Calculated properties

CaMnNb2N4 [Cmcm] / r²SCAN (remark: metallic, and in good metals electrons carry most of the heat) / Pugh's ductility index (B/G): 1.68 / v_l: 7.63 km s⁻¹ / transverse wave speed c_T: 4.40 km s⁻¹ / mean sound velocity v_m: 4.88 km s⁻¹ / T_D: 644 K / κ_ph,min: 1.8 W m-1 K-1
Y6Sn2ON [Fm-3m] / r²SCAN (remark: metallic, and in good metals electrons carry most of the heat) / Pugh's ductility index (B/G): 1.90 / v_l: 5.08 km s⁻¹ / transverse wave speed c_T: 2.83 km s⁻¹ / mean sound velocity v_m: 3.15 km s⁻¹ / T_D: 336 K / κ_ph,min: 0.77 W m-1 K-1
CaZrSb2 [R-3m] / r²SCAN+rVV10 (remark: metallic, and in good metals electrons carry most of the heat) / Pugh's ductility index (B/G): 1.77 / v_l: 4.38 km s⁻¹ / transverse wave speed c_T: 2.49 km s⁻¹ / mean sound velocity v_m: 2.76 km s⁻¹ / T_D: 271 K / κ_ph,min: 0.57 W m-1 K-1
Sr2BiInS5 [Cmc2_1] / r²SCAN+rVV10 / Pugh's ductility index (B/G): 1.91 / v_l: 4.15 km s⁻¹ / transverse wave speed c_T: 2.31 km s⁻¹ / mean sound velocity v_m: 2.57 km s⁻¹ / T_D: 262 K / κ_ph,min: 0.57 W m-1 K-1